- monoclinic zirconium dioxide, complex formed by a gallium-on-zirconium substitution and a niobium-on-zirconium substitution, charge +1, spin 1/2, about C1 symmetry, nucleus: Zr with 7 O at 2.04 to 2.31 Å, 2.31 Å from the atom with the most spin: hybrid DFT (HSE06) (remark: a lower, rearranged state exists) e²qQ/h (⁹¹Zr) -31.0 MHz, EFG asymmetry parameter η 0.82, ∫(ρ↑ − ρ↓) dV over the atom's Voronoi cell -0.010 electrons, integrated s spin density inside the atomic PAW sphere -0.002 electrons, Np↑ − Np↓ in the atom's PAW sphere -0.001 electrons, atomic d spin population ρd (PAW sphere) -0.007 electrons